With phonons alone in PBEsol, at 300 K, we obtain for GaZr$_{3}$N$_{2}$ in P6$_{3}$/mmc a mean free path of electrons at 300 K of 3.2 nm. With r2SCAN, we obtain for NaPr$_{3}$Ge$_{4}$O$_{13}$ in P$\bar{1}$ (remark: 4f levels left out) a theoretical least direct gap of 4.17 eV. With Boltzmann equation in r²SCAN+U, with V's mass set to 92.9, we obtain for Mg$_{30}$FeVO$_{32}$ in P4/mmm (temperature: 300, mass of: V, mass: 92.9) (remark: without scattering by spins) a mean lattice thermal conductivity at 300 K by the Boltzmann equation in r2SCAN+U, with one element's mass changed of 26.48 W/(m K), a lattice thermal conductivity in its best direction at 300 K by the Boltzmann equation in r2SCAN+U, with one element's mass changed of 26.66 W/(m K), a lattice thermal conductivity in its worst direction at 300 K by the Boltzmann equation in r2SCAN+U, with one element's mass changed of 26.10 W/(m K), a ratio of the best direction's lattice thermal conductivity to the worst's at 300 K by the Boltzmann equation in r2SCAN+U, with one element's mass changed of 1.02, a mean lattice thermal conductivity with one isotope of each element at 300 K by the Boltzmann equation in r2SCAN+U, with one element's mass changed of 27.49 W/(m K) and a lattice thermal conductivity along a at 300 K by the Boltzmann equation in r2SCAN+U, with one element's mass changed of 26.66 W/(m K). Calculations on the (110) surface of Mg2Pd in Fd-3m with r2SCAN yield a surface energy of 1.1 J/m². Calculations on TiW$_{2}$Re in Immm with r2SCAN yield an energy of formation of -0.2 eV per atom. Calculations on a Sr$_{2}$TmNbO$_{6}$(112) slab in Imm2 with r2SCAN (remark: perhaps lowered by a distortion) yield a surface energy of 1.4 J/m². With r2SCAN, we obtain for HfZrO$_{4}$ in P2$_{1}$ a largest coupling of a longitudinal thickness vibration of 2.8 %, a largest longitudinal piezoelectric strain coefficient of 3.1 pC/N, a largest longitudinal piezoelectric stress coefficient of 1.44 C/m², a largest transverse coefficient e31,f of a clamped film of 1.51 C/m², a largest longitudinal piezoelectric voltage coefficient of 15.4 mV m/N and a largest harvesting figure e31,f²/ε of 10.2 GPa. Calculations on LiCu5I6 in P3m1 with r²SCAN+rVV10 yield a net moment of 0.0 μB per atom. With G0W0 with spin-orbit coupling, we obtain for Cs$_{3}$Sn$_{2}$I$_{7}$ in I4/mmm a theoretical band gap of 1.3 eV. With Boltzmann equation in r²SCAN, with Si's mass set to 72.6, we obtain for Li$_{2}$CaSiO$_{4}$ in I$\bar{4}$2m (temperature: 300, mass of: Si, mass: 72.6) a share of the lattice thermal conductivity that is tunnelling between modes at 300 K by the Boltzmann equation in r2SCAN, with one element's mass changed of 4.00 %, a share of the heat-carrying phonons' scattering that is by four-phonon collisions at 300 K by the Boltzmann equation in r2SCAN, with one element's mass changed of 12.0 %, a free path beyond which half of the heat is carried at 300 K by the Boltzmann equation in r2SCAN, with one element's mass changed of 19.8 nm, a lattice thermal conductivity along a at 300 K by the Boltzmann equation in r2SCAN, with one element's mass changed of 9.55 W/(m K), a lattice thermal conductivity along b at 300 K by the Boltzmann equation in r2SCAN, with one element's mass changed of 9.55 W/(m K) and a lattice thermal conductivity along c at 300 K by the Boltzmann equation in r2SCAN, with one element's mass changed of 6.18 W/(m K). With HSE06, we obtain for double perovskite Sr$_{2}$NdBiO$_{6}$ (remark: 4f levels left out) a theoretical band gap of 3.6 eV. Calculations on PbBi2O6 in P42/mnm with HSE06 yield a theoretical band gap of 0.0 eV. Experiment gives PbBi2O6 (phase not stated) an optical gap of 1.92 eV (diffuse reflectance). With r²SCAN+U, we obtain for Cu$_{5}$Cr$_{2}$O$_{10}$ in P$\bar{1}$ (remark: without scattering by spins) a lattice thermal conductivity along a at 300 K by the Boltzmann equation in r2SCAN+U of 3.03 W/(m K), a lattice thermal conductivity along b at 300 K by the Boltzmann equation in r2SCAN+U of 2.12 W/(m K), a lattice thermal conductivity along c at 300 K by the Boltzmann equation in r2SCAN+U of 2.88 W/(m K), a lattice thermal conductivity in its best direction at 300 K by the Boltzmann equation in r2SCAN+U of 4.00 W/(m K) and a mean lattice thermal conductivity with one isotope of each element at 300 K by the Boltzmann equation in r2SCAN+U of 2.80 W/(m K). Calculations on SrPd$_{2}$Al$_{5}$ in P4mm with Meep, on r²SCAN yield a contrast of the mask's dense lines of 94.5 % and a mask's difference in best focus between two pitches of 14.7 nm. Calculations on CaCu$_{2}$Si$_{2}$ in I4/mmm with PBEsol yield a bulk modulus of 103 GPa. Experimentally, it has a bulk modulus of 93 GPa. With r2SCAN, we obtain for the (30-31) surface of Ru3Os in P63/mmc a surface energy of 3.4 J/m².